Simulation summary

Calculations on Tl4AsP3S8Se8 [C2] with PET-OMat-S (machine-learned potential) (remark: without LO-TO splitting) yield a highest Γ-point phonon frequency of 548 cm⁻¹. Calculations on CuAl8 [I4/mmm] (in the unit cell of NbAl8) with hybrid DFT (HSE06) yield a theoretical band-gap energy of 0.00 eV. With rVV10, we obtain for C4H8I4Sn [P-421c] (external pressure of 1.5 GPa) a theoretical band-gap energy of 2.67 eV. Calculations on Pb2HgS3 [Immm] with MACE-MPA-0 (machine-learned potential) yield a volume per atom of 25.2 Å³/atom. Calculations on CF3I [Cmce] with r2SCAN+rVV10 yield a volume per atom of 19.6 Å³/atom. With DFT-LDA, we obtain for C12H14Cl2P2O8 [P-1] (remark: doubtful) an average electron effective mass of 3.10 m_0. Calculations on Ca4Sn2S3O5 [Pm] (-1% biaxial strain parallel to (001)) with PBE0-1/3 yield a theoretical direct band gap of 3.225 eV. Calculations on delafossite AgAlO2 [R-3m] (uniaxial strain ∥ [11-20]: +1.5%) with DFT (PBEsol) yield a lowest photon energy hν with α ≥ 10 μm⁻¹ of 2.879 eV, a reflectance at 589 nm of 21.53 %, a real refractive index (589 nm) of 2.732, a 589 nm extinction coefficient of 0.000, a real refractive index (193 nm) of 0.936 and a 193 nm extinction coefficient of 0.830. Calculations on Ni12AlSi3 [P4/mmm] with optB86b-vdW yield a D(E) averaged from about 0.4 eV below to about 0.4 eV above EF of 0.798 states/eV per atom. Calculations on NbMo7 [P4/mmm] with AM05 yield a D(E) averaged from about 0.2 eV below to about 0.2 eV above EF of 0.551 states/eV per atom. With DFT (PBEsol), we obtain for MgBeSi2As4 [I-4] (-3% biaxial strain in the (001) plane) an orientationally averaged effective hole mass (harmonic average) of 0.238 m_0, a strain energy per atom of 13.31 meV atom⁻¹ and a mean in-plane normal stress in the tension-positive convention of -3.470 GPa. Calculations on Pt2In3 [P-3m1] (-3% uniaxial strain along [0001]) with optB86b-vdW yield a D(E) averaged from about 0.2 eV below to about 0.2 eV above EF of 0.252 states/eV per atom. With DFT (r2SCAN), we obtain for cotunnite (PbCl2) [Pnma] (applied [010]–[100] shear of +0.75%) an average electron effective mass of 0.85 m_0. Calculations on NaFeP [P4/nmm] with MACE-MPA-0 (machine-learned potential) yield a lowest Γ-point phonon frequency excluding acoustic modes (imaginary reported as negative) of 163.8 cm⁻¹. With RPA@PBEsol, we obtain for Ti3Ir [Fm-3m] (remark: not the ground state; doubtful: it includes the strain energy of another functional's geometry) an energy per atom referenced to the Pm-3n structure of 36.03 meV atom⁻¹. Calculations on TiMo4Al [C2/m] (-1.5% uniaxial strain along [001]) with BEEF-vdW yield a D(E) averaged from about 0.2 eV below to about 0.2 eV above EF of 0.817 states/eV per atom. Calculations on Ni5CuSb2 [R3m] (R3m ordering, 75% unlike pairs) with hybrid DFT (HSE06) yield a theoretical band-gap energy of 0.00 eV. With optB88-vdW, we obtain for MgHg2ZnTe4 [Pmm2] (uniaxial strain ∥ [001]: -2%) a strain energy per atom of 0.843 meV atom⁻¹ and a uniaxial stress σ (positive in tension) of -0.363 GPa. With DFT (r2SCAN), we obtain for Mn3Pt2PdNi6 [Pmm2] a D(E) averaged from about 0.4 eV below to about 0.4 eV above EF of 0.603 states/eV per atom, a spin polarization P close to the Fermi level of -27.62 % and a highest spin moment of any atom of 3.852 μB. Calculations on C27H20OS2 [P-1] with DFT-LDA yield an orientationally averaged effective hole mass (harmonic average) of 5.243 m_0. With hybrid DFT (HSE06), we obtain for Cu3AsTe4 [I-42m] (applied [110]–[001] shear of +1.5%) a theoretical band-gap energy of 0.00 eV. With DFT (r2SCAN), we obtain for TaCo [Pm-3m] (-2% biaxial strain parallel to (001)) (remark: not the ground state; doubtful) a volume per atom of 14.2 Å³/atom. Calculations on Al3SbO7 [R3m] (in the unit cell of Al3PO7) with DFT (r2SCAN) yield an elastic stiffness c13 of 165.0 GPa, an elastic stiffness c33 of 199.6 GPa, an elastic stiffness c44 of 103.1 GPa, a Poisson's ratio νH in the Hill approximation of 0.380, a polycrystalline longitudinal sound velocity of 7.582 km s⁻¹ and a transverse elastic wave velocity in the polycrystal of 3.341 km s⁻¹. With hybrid DFT (HSE06), we obtain for Ga4SbN3 [P63mc] a theoretical band-gap energy of 0.23 eV.